First-principles data

compound	symmetry	system	expt.	method	remark	result
Sr2LaCu2GaO7	Ima2	(310) surface, ending in Cu over Ga, from the bulk band edges	-	r2SCAN	-	electron affinity χ 3.65 eV
orthorhombic lanthanum disulfide	-	S vacancy, site 4c at 0.39 0.25 0.14, in the growth that favours it most	-	r²SCAN with HSE06 band edges	-	formation energy at the VBM for charge state +2 0.07 eV; formation energy at the VBM for charge state +1 0.58 eV; formation energy at the VBM for charge state 0 0.74 eV
calcium bromide iodide (CaIBr)	P2_1/m	-	-	r²SCAN+rVV10	-	monolayer ionization potential 7.14 eV; electron affinity of an isolated layer 2.57 eV; monolayer thickness between outermost atomic centers 3.63 angstrom; stacking period per layer in the parent crystal 6.81 angstrom; min. interlayer contact length 4.13 angstrom
Ca2Fe7O11	C2/m	-	-	r2SCAN	-	formation energy per atom -1.92 eV per atom
CuAsO4	C2/m	As vacancy, in equilibrium with the phases into which the crystal would decompose	-	r²SCAN+rVV10 with HSE06 band edges	further charges may be stable	formation energy with the Fermi level at midgap 4.46 eV
Ba4P2O(010)	Cmce	outermost layer Ba, subsurface P, from the bulk band edges	-	r²SCAN+rVV10	-	electron affinity χ 1.98 eV
MnNb3S6	P6_322	-	-	r2SCAN	-	net magnetization 0.43 μB/atom
Al3O3N	R-3m	C-for-N substitution	-	HSE06	-	charge-state transition level (+3/+1) referenced to the VBM 0.54 eV; charge-state transition level (+3/+1) under the CBM 5.31 eV; charge-state transition level (+1/0) referenced to the VBM 1.77 eV; charge-state transition level (+1/0) under the CBM 4.08 eV; charge-state transition level (0/-1) referenced to the VBM 2.64 eV; charge-state transition level (0/-1) under the CBM 3.21 eV
BaCaGa3	Cmcm	-	-	r²SCAN+rVV10	-	formation energy per atom -0.52 eV per atom
Y4C5(110)	Pbam	outermost layer C, subsurface C and Y	-	r2SCAN	-	C surface-atom displacement along the outward normal, referenced to the slab center -0.34 angstrom
tin(II) sulfide (SnS)	P4/nmm	-	SnS (Pnma): band gap = 1.08 eV (300 K, optical absorption)	r²SCAN+rVV10	-	theoretical bandgap energy 0.76 eV
CuCoF4(110)	Cmmm	outermost layer a half-occupied layer of Cu, subsurface F, from the bulk band edges	-	r²SCAN+U	-	IP 6.46 eV
ordered Mg0.5Hg0.5Se	R3m	neutral Hg vacancy, Hg-rich	-	r²SCAN+rVV10	-	net magnetic moment change Δμ 0.0 Bohr magnetons
Ba3InSe4Br	I4/mcm	Se-on-Br antisite defect	-	r²SCAN+rVV10 with HSE06 band edges	-	number of unpaired spins in charge state +3 0.00; number of unpaired spins in charge state +1 0.00; number of unpaired spins in charge state 0 1; number of unpaired spins in charge state -1 0.00
Y3CuGeS7	P6_3	N-for-S substitution, site 2b at 1/3 2/3 0.79, in the growth that favours it most	-	r²SCAN with HSE06 band edges	further charges may be stable	formation energy at the VBM for charge state 0 2.90 eV; formation energy at the VBM for charge state -1 3.66 eV
spurrite Ca5Si2O8(CO3)	-	La-for-Ca substitution, site 4e at 0.04 0.06 0.26	-	r²SCAN with HSE06 band edges	-	charge-state transition level (+1/-1) referenced to the VBM 4.81 eV; charge-state transition level (+1/-1) under the CBM 1.58 eV
FeGe2	Fm-3m	(111) surface, ending in Ge over Fe	-	r2SCAN	-	surface energy γ 0.68 J/m2
LaInF6(100)	Fm-3m	outermost layer F, subsurface LaInF4, from the bulk band edges	-	r2SCAN	-	electron affinity χ 3.42 eV
sarcopside-type Ni3(PO4)2	P21/c	(001) surface, ending in Ni over O, from the bulk band edges	-	r²SCAN+U	-	IP 6.43 eV
YBiSe3	P2_1/m	vanadium-for-Y substitution, in the growth that favours it most	-	r²SCAN+rVV10 with HSE06 band edges	-	formation energy with the Fermi level at midgap 0.73 eV
C20H28N4NiO14	P-1	(1-10) surface, ending in H over H2N (out of CH4ON), 2 C (out of C4H), C2H (out of C4H), CH2O (out of CH4ON), HO and N	-	r²SCAN+rVV10	-	magnetic moment within the atomic spheres of the uppermost Ni atoms 1.67 Bohr magnetons
ZnAl2GeN4	I-42m	Li-for-Zn substitution	-	r²SCAN with HSE06 band edges	further charges may be stable	charge-state transition level (0/-1) referenced to the VBM 0.95 eV; charge-state transition level (0/-1) under the CBM 3.28 eV
Tb3CuSnS7	P63	S vacancy, site 6c at 0.08 0.56 0.26	-	DD-RSH-CAM	further charges may be stable; 4f levels left out	charge-state transition level (+2/0) referenced to the VBM 1.17 eV; charge-state transition level (+2/0) under the CBM 1.79 eV
2H-molybdenum diselenide	-	Br-for-Se substitution	-	r²SCAN+rVV10 with HSE06 band edges	The perfect crystal gains by a distortion that a defect or a carrier set off in another calculation, so it is probably unstable at 0 K, and these numbers are for the undistorted form	charge-state transition level (+1/0) referenced to the VBM 0.96 eV; charge-state transition level (+1/0) under the CBM 0.51 eV; charge-state transition level (0/-1) referenced to the VBM 1.36 eV; charge-state transition level (0/-1) under the CBM 0.11 eV